First-principles data

Formula	Case	Method	Remark	Result
antipolar orthorhombic Pbca Hf0.25Zr0.75O2 with an uncompensated oxygen-vacancy concentration of 4.69% of O sites	fully relaxed Zr24Hf8O61 supercell, one special quasi-random structure	r2SCAN+rVV10	-	volume per cation site 33.26 Å³
polar orthorhombic HfO2 (space group 29) with cation-site Fe at 18.8% and compensating O vacancies on 4.69% of the O sublattice	fully relaxed Hf26Fe6O61 supercell, one special quasi-random structure	r2SCAN+rVV10	-	volume per cation site 32.58 Å³; mean polar displacement of the anions from their fluorite sites 0.227 Å; net spin moment of the cell (from a start with parallel spins) 30 μB
polar orthorhombic ZrO2 (space group 29) with cation-site Be at 3.12% and compensating O vacancies on 1.56% of the O sublattice	at zero stress, one Zr31BeO63 SQS realization, spatially uniform switching, roles of polar and spacer layers exchanged	r2SCAN+rVV10	-	volume per cation site (at the transition state) 33.94 Å³; calculated band gap (at the transition state) 4.4 eV
Pca2_1 ZrO2:(Gd,Ti) with 12.5% Gd and 6.25% Ti on the cation sublattice and 3.12% charge-compensating V_O on the O sublattice	0 GPa, one Zr26Gd4Ti2O62 quasirandom supercell, lowest of the unconstrained ferroelectric switching paths found, 32 formula units	r2SCAN+rVV10	the polar phase is strongly distorted; 4f levels left out	volume per cation site (at the transition state) 34.50 Å³; calculated band gap (at the transition state) 3.4 eV
La-doped layered hexagonal Al0.75Sc0.25N (8.33% of cation sites, layers held flat)	on a wurtzite-phase (0001) template at -2% epitaxial strain, single quasirandom Al32Sc12La4N48 supercell	r2SCAN+rVV10	-	volume per cation site 22.60 Å³; c/a ratio 1.555; mean in-plane stress (positive if tensile) -27.4 GPa
polar orthorhombic HfO2 (space group Pca2_1) with 3.12% of the cations replaced by Lu and 3.12% by Nb	fully relaxed Hf30LuNbO64 supercell, one special quasi-random structure	r2SCAN+rVV10	-	volume per cation site 33.15 Å³; mean polar displacement of the anions from their fluorite sites 0.287 Å
polar orthorhombic (Pca21) Hf0.5Zr0.5O2 with Ca on 3.12% of the cation sites and compensating vacancies on 1.56% of the O sites	(001) film at +2% biaxial strain, one quasi-random Zr16Hf15CaO63 cell	r2SCAN+rVV10	-	volume per cation site 34.63 Å³; mean polar displacement of the anions from their fluorite sites 0.253 Å; mean in-plane stress (positive if tensile) 8.1 GPa
HfO2, tetragonal, S.G. P42/nmc, cation sites 6.25% Al and 6.25% Ta	ε_xx = ε_yy = +2% referred to the polar phase's (001) plane, this phase's own lowest-energy orientation, one SQS realization, Hf28Al2Ta2O64	r2SCAN+rVV10	the tetragonal cell is distorted, and is tetragonal only on average	volume per cation site 33.97 Å³; mean in-plane stress (positive if tensile) 4.1 GPa
tetragonal (P42/nmc) Hf0.5Zr0.5O2 doped with 6.25 at.% Ge (cation basis)	ε_xx = ε_yy = 0% referred to the polar phase's (111) plane, this phase's own lowest-energy orientation, one SQS realization, Hf15Zr15Ge2O64	r2SCAN+rVV10	-	volume per cation site 33.25 Å³; mean in-plane stress (positive if tensile) 0.0 GPa
tetragonal P42/nmc Hf0.5Zr0.5O2 with Al substituting 12.5% of the cation sites and F substituting 6.25% of the anion sites	fully relaxed Hf14Zr14Al4O60F4 supercell, one special quasi-random structure	r2SCAN+rVV10	the tetragonal cell is distorted, and is tetragonal only on average	volume per cation site 33.05 Å³
polar orthorhombic (Pca21) ZrO2 with Ce on 6.25% of the cation sites	(001) layer under equibiaxial strain of -2%, one Zr30Ce2O64 special quasi-random cell, domain-wall-free switching through Pbcm with oxygen displaced across the cation layers	r2SCAN+rVV10	-	volume per cation site (at the transition state) 33.15 Å³; calculated band gap (at the transition state) 2.4 eV
Sc-doped antipolar orthorhombic Pbca ZrO2 with 6.25% Sc on the cation sites and 1.56% charge-compensating O vacancies on the O sites	ε_xx = ε_yy = -1% referred to the polar phase's (111) plane, this phase's own lowest-energy orientation, one SQS realization, Zr30Sc2O63	r2SCAN+rVV10	-	volume per cation site 33.36 Å³; mean in-plane stress (positive if tensile) -3.2 GPa